tetragonal HfSiC2 in P-4m2, No. 115, -1% uniaxial strain parallel to [100] | PET-OMat-S+D3(BJ) (machine-learned potential) | energy relative to the unstrained cell: 1.009 meV/atom | uniaxial stress, positive in tension: -2.615 GPa
hexagonal BN (boron nitride) in P-6m2, No. 187, +3% biaxial (0001) strain at constant perpendicular cell length | rev-vdW-DF2 | energy relative to the unstrained cell: 49.58 meV/atom | mean in-plane stress, positive in tension: 27.98 GPa
RhO2 in P42/mnm, -3% biaxial strain in the (110) plane | PET-MAD-S 1.6 (machine-learned potential) | energy relative to the unstrained cell: 37.61 meV/atom | mean in-plane stress, positive in tension: -20.72 GPa
rhombohedral ordered Mg0.5Zn0.5Se in R-3m, No. 166, -2.4% uniaxial strain parallel to [0001] | MACE-MPA-0 (machine-learned potential) | energy relative to the unstrained cell: 3.585 meV/atom | uniaxial stress, positive in tension: -2.362 GPa
alpha-gallium, under uniaxial strain of +1% in the [100] direction, other dimensions fixed | revPBE+D3(BJ) (remark: doubtful) | energy relative to the unstrained cell: 0.381 meV/atom
hexagonal close-packed osmium, shear strain of +2.25% between the [0001] and [1-100] directions | PET-OMAD-S (machine-learned potential) | energy relative to the unstrained cell: 4.677 meV/atom | shear stress: 4.785 GPa
CuAu-ordered Ga0.5Al0.5As, +1.2% (110) biaxial strain | PBEsol | energy relative to the unstrained cell: 2.138 meV/atom | mean in-plane stress, positive in tension: 1.264 GPa
tetragonal CsBr2F in P4/mmm, No. 123, +2% (001) biaxial strain | AM05 | energy relative to the unstrained cell: 2.257 meV/atom | mean in-plane stress, positive in tension: 0.498 GPa
rhombohedral MgGeN2 (magnesium germanium nitride) in R-3m, No. 166, +0.8% uniaxial strain parallel to [0001] | PBE | energy relative to the unstrained cell: 0.748 meV/atom | uniaxial stress, positive in tension: 3.217 GPa
rhombohedral KO3Br in R3m, No. 160, +3.6% (0001) biaxial strain | PBEsol | energy relative to the unstrained cell: 5.277 meV/atom | mean in-plane stress, positive in tension: 1.429 GPa
rocksalt lead selenide in Fm-3m, No. 225, +2.4% uniaxial strain parallel to [001] | GFN1-xTB (tight binding) | energy relative to the unstrained cell: 12.37 meV/atom | uniaxial stress, positive in tension: 6.071 GPa
ZrSiC2 in P3m1, +1.2% uniaxial strain along [11-20] | r2SCAN | energy relative to the unstrained cell: 1.169 meV/atom | uniaxial stress, positive in tension: 2.347 GPa